* Ga<sub>3</sub>Ru (P4<sub>2</sub>/mnm): HSE06 hybrid DFT calculated VBM–CBM gap 0.8 eV
* MnO<sub>4</sub>Ta (Cmmm): r2SCAN meta-GGA calculated VBM–CBM gap 1.1 eV
* As<sub>2</sub>GaSc (Pmc2<sub>1</sub>): r2SCAN meta-GGA calculated VBM–CBM gap 1.1 eV
* AsBiCdCs<sub>2</sub>Sr (Pmc2<sub>1</sub>): HSE06 hybrid DFT calculated VBM–CBM gap 0.8 eV